DFT results

non-crystalline In-Ga oxide of metal composition In:Ga = 1:5, O atom (bonded to 3 Ga at 1.83 to 1.87 Å), defect-free, quenched sample 4
functional: LAK on r2SCAN geometries
remark: such values missed their lab check; a learned potential made the glass
¹⁷O C_Q: 5.11 MHz

cubic GaP, Sb_i center, in the lowest form on its migration path
functional: DFT (r2SCAN)
remark: a rival form or path lies close; not checked against measurements
lowest principal value of the defect elastic dipole, q = -1, Fermi energy at the valence-band maximum (expansion positive): 16.0 eV
intermediate principal value of the force dipole tensor (elastic dipole, positive for dilation of the crystal) in the -1 charge state, EF at the valence band top: 18.8 eV
highest principal component of the elastic dipole tensor, P_max (charge state -1, Fermi level at the valence band maximum, positive for expansion of the host): 27.1 eV

scission of SiH3CH3* into CH3* and SiH3* on Si-terminated MoSi2 (112) in its tetragonal form, precovered with 16.9 F atoms per nm², 1.24 nm² cell
functional: harmonic transition-state theory on RPBE//rev-vdW-DF2
remark: the layer has a lower arrangement that the search missed; the surface itself rearranges; the layer rearranges into a higher form than its reference, and a lower one may exist; may include a further rebuilding of the surface
log10(sr) at 300 °C, with sr the reactive sticking coefficient without blocking by the layer: -44.6

IrO2 (space group P42/mnm), In in solid solution, rich limits set by the pure elements or spontaneous vacancies, ignoring other compounds
functional: PBEsol on r2SCAN geometries
remark: not checked against measurements; this route is in doubt
activation energy for interstitial diffusion at equilibrium under Ir-rich conditions, referenced to the most stable site: 6.01 eV
activation energy for interstitial diffusion at equilibrium under O-rich conditions, referenced to the most stable site: 8.67 eV

the aqueous cleavage of the Sc-O bond of ScF2(H2O)-OSc(OH)2(H2O) (a cluster model of Sc2O3) by HF2⁻, 3 further explicit waters, etchant at 1 mol/L, a path on which the metal first binds the new group
functional: LC-ωPBE-D3(BJ)/SMD//B3LYP-D4
remark: this method missed its lab check; the metal has fewer neighbors than in many solids, so may react far more easily than its film; the metal may hold too few waters; ωB97M-V's barriers on metals are below measured ones; forms with a further bridge, which can be much lower, were left out
maximum Gibbs energy rise from the reactants or any minimum to a later transition state at 25 °C: 35.4 kJ/mol
common logarithm of the transition-state theory (TST) rate per bond per second in 1 molar etchant at 25 °C: 6.6

clean amorphous InGaZnO4 surface, one impact of a neutral 5 eV F atom, incident along the normal, aimed at a point 0.1 Å from the highest In atom, on a line that passes 1.69 Å from O at the top and 0.10 Å from In 1.2 Å below the top, slab at 0 K, depths below the host's highest atom, negative above it
functional: r2SCAN molecular dynamics
remark: the total energy wasn't well conserved; one trajectory, not a mean; a learned potential made the glass
rise in potential energy 56.4 fs into the simulation: 1.82 eV
rise in potential energy 74.4 fs into the simulation: 2.61 eV
rise in potential energy 115 fs into the simulation: 2.39 eV
rise in potential energy 155.7 fs into the simulation: 2.66 eV

excess fluorine atom in a-Ru70Ta30, in one cell, at the most stable site, with nearby atoms Ta 2.22, Ta 2.28, Ta 2.29, Ta 2.29, Ru 2.41 Å away, without zero-point energy
functional: PBEsol on rescaled r2SCAN geometries
remark: not checked against measurements; a most stable site has a host atom moved to another place, and a lower one may have been missed; a learned potential made the glass
absorption energy per atom at the most stable site relative to F2 gas: -1.90 eV

baddeleyite-type HfO2, C_i center, neutral, averaged over directions
functional: r2SCAN + T-matrix and Boltzmann transport
remark: this method missed its lab check; the host's anharmonic force constants fit less well than usual; its structure depends on the supercell's size
κ_lat(300 K) at a defect concentration of 1×10¹⁷ cm⁻³: 13.0 W/m·K
lattice thermal conductivity (LTC) with 1 × 10^18 defects/cm^3 at T = 300 K: 13.0 W/m·K
lattice heat conductivity for 1 × 10¹⁹ defects per cubic centimeter at 300 K: 12.8 W/m·K
kph (300 K, defect conc. 1e20 cm⁻³): 11.4 W/m·K
κL at 300 K with 1 × 10²¹ defects/cm³: 6.86 W/m·K

In-Ga-Zn oxide (amorphous, 2:1:2 metal atomic ratio), In atom (with a share of the trapped electrons; neighbours O at 2.14, 2.15 and 2.35 Å; nearest metal Zn at 2.71 Å; 3.26 Å from the defect) at interstitial H (charge -1; as a hydroxyl; nearest metals Ga at 2.3 Å, Zn at 2.4 Å, In at 2.9 Å, Zn at 3.1 Å and In at 3.3 Å)
functional: DFT (r2SCAN)
remark: not checked against measurements; a learned potential made the glass; the structure isn't a minimum in HSE06; metals trap two of the electrons, and in HSE06 such forms are almost never as stable as charge +1; includes a lasting rearrangement of the glass; without the cell's charged background, about 0.2 eV higher per unit of positive charge; with the core hole its sign may differ
In 1s BE shift (initial state only) vs. mean In BE of the defect-free film: 0.26 eV
initial-state ΔBE(In 1s) vs. the same atom without the defect: 0.99 eV

(0001)-oriented α-Al2O3 with a hydroxylated surface, 15.3 bridge-bonded OH per nm², reaction O-H* + Si(OEt)4 → O-Si(OEt)3* + EtOH (first ligand exchange), 1.37 nm² cell
functional: RPBE//r2SCAN+rVV10
remark: r2SCAN+rVV10 missed its lab check on barriers; a lower path may exist
forward barrier, highest climb from a minimum to a saddle point: 1.66 eV
back-reaction barrier (largest minimum-to-saddle climb): 1.48 eV

non-crystalline In-Ga oxide of metal composition In:Ga = 1:1, Ga atom (with a share of the trapped electrons; neighbours O at 1.84, 1.94, 2.06 and 2.21 Å; nearest metal In at 2.69 Å; 1.7 Å from the defect) at an O vacancy holding one H (charge -1; as H on metal; the missing O was bonded to 3 In and 1 Ga; nearest metals Ga at 1.7 Å, In at 2.0 Å, In at 2.4 Å, In at 2.7 Å and In at 2.9 Å)
functional: LAK on r2SCAN geometries
remark: such values missed their lab check; a learned potential made the glass; the structure isn't a minimum in HSE06; it may ionize in a larger cell; metals trap two of the electrons, and in HSE06 such forms are almost never as stable as charge +1
C_Q(⁷¹Ga): 22.4 MHz
electric-field-gradient (EFG) asymmetry η: 0.89

Si(CH3)3(OC(CH3)(CHC(CH3)(O)))* dissociation to CH3* + Si(CH3)2(OC(CH3)(CHC(CH3)(O)))* on the (111) facet of platinum
functional: harmonic transition-state theory on optB88-vdW//rev-vdW-DF2
remark: the same calculation in rev-vdW-DF2 missed its lab check on barriers
log10 of the forward rate constant in s⁻¹ at 200 °C: -1.1
log10 of the forward rate constant in s⁻¹ at 300 °C: 1.0
log10 of the forward rate constant in s⁻¹ at 400 °C: 2.5
log10 kb (s⁻¹ per site, unit coverages) at 300 °C: -7.8
common logarithm of the reaction probability per molecule striking the surface from the gas at 300 °C: -2.6

Zr-doped Σ7 (321)[-111] symmetric tilt grain boundary in fcc Cu, one solute atom per 0.96 nm²
functional: DFT-PBEsol
remark: only its sign in r2SCAN was checked against measurements
change in ideal work of separation per segregant atom, Rice-Wang thermodynamic model, segregant remaining at its as-fractured site (negative if embrittling): 0.84 eV

TiAl3 (space group I4/mmm), I bound to the Ti vacancy, I next to 3 Ti and 9 Al, one Al atom moved from its own site to a site of Ti
functional: DFT (r2SCAN)
I Bader charge: -1.24 e
volume of the I atom's Bader basin: 27.6 Å³

SiHCl3* → SiCl3* + H* on Si-terminated CoSi2(111) with 3.4 EtCp nm⁻² preadsorbed, 1.49 nm² cell
functional: RPBE//rev-vdW-DF2
remark: the layer has a lower arrangement that the search missed; the barrier may be too high, as the path starts above the reactants' lowest state; the layer rearranges into a higher form than its reference, and a lower one may exist; the barrier may be too low, as DFT didn't follow the whole path; the reactant is unbound in this method, so this means little
barrier height from the adsorbed reactant to the transition state: 3.01 eV

an O vacancy near the interface of HfSiO4 on Si(001), 2.7 Å into the amorphous HfSiO4 from interface 1, the upper (001) face of Si against HfSiO4, at a site bonded to 2 Hf + 1 Si
functional: hybrid DFT (HSE06)
remark: one site in one model; one charge is only metastable; includes a wider rearrangement of the stack; not converged with the cell's size; a lower structure may be missing; this method missed its lab check; includes rebonding
offset ΔQ of the potential energy minima in the configuration coordinate diagram, +2/+1: 7.4 amu^½ Å